Calculated properties

* reaction Ru(dmbd)(CO)3* + O* → Ru(CH3C(CH)C(CH2)CH3)(CO)3* + OH* on Ru(10-15), dmbd: 2,3-dimethylbutadiene: harmonic transition-state theory on r2SCAN+rVV10//rev-vdW-DF2 (remark: the same calculation in rev-vdW-DF2 missed its lab check on barriers; only an estimate, as no saddle converged) 200 °C forward rate constant per site at unit coverages, log10(k/s⁻¹) -0.9, 300 °C forward rate constant per site at unit coverages, log10(k/s⁻¹) 1.7, 400 °C forward rate constant per site at unit coverages, log10(k/s⁻¹) 3.6, log10 of the site-normalized backward rate constant in s⁻¹ at unit coverages, 300 °C -11.2
* C₂H₂* dissociation to 2 CH* on Rh(111) pre-covered with 4.0 N atoms/nm², 1.01 nm² cell: harmonic transition-state theory on optB88-vdW//rev-vdW-DF2 (remark: the same calculation in rev-vdW-DF2 missed its lab check on clean surfaces' barriers; the saddle has no imaginary mode on a rigid slab; DFT didn't follow the whole path) log10 k_fwd (s⁻¹) at 200 °C 5.5, log10 k_fwd (s⁻¹) at 300 °C 6.8, log10 k_fwd (s⁻¹) at 400 °C 7.7, log10 of the site-normalized backward rate constant in s⁻¹ at unit coverages, 300 °C 5.6
* reaction Al(acac)(CH3)2* → Al(acac)(CH3)* + CH3* on Mo(321), acac: acetylacetonate: harmonic transition-state theory on RPBE//rev-vdW-DF2 (remark: a stray imaginary mode, so a lower structure may lie near; the barrier may be far too high, as the path may not begin at the reactant's lowest pose; no saddle was found on the path) log10 k_fwd (s⁻¹) at 200 °C 0.8, log10 k_fwd (s⁻¹) at 300 °C 3.0, log10 k_fwd (s⁻¹) at 400 °C 4.6, log10 of the site-normalized backward rate constant in s⁻¹ at unit coverages, 300 °C -1.4, common logarithm of the reaction probability per molecule striking the surface from the gas at 300 °C -4.4
* the reaction Ir(CH2CHCH)(CO)3* → Ir(CO)3* + CH2CHCH* on Ir(211): harmonic transition-state theory on rev-vdW-DF2 (remark: this method missed its lab check on barriers; the barrier may be far too high, as the path may not begin at the reactant's lowest pose; only an estimate, as no saddle converged) log10 k_fwd (s⁻¹) at 200 °C 7.2, log10 k_fwd (s⁻¹) at 300 °C 8.4, log10 k_fwd (s⁻¹) at 400 °C 9.2, log10 of the site-normalized backward rate constant in s⁻¹ at unit coverages, 300 °C -5.9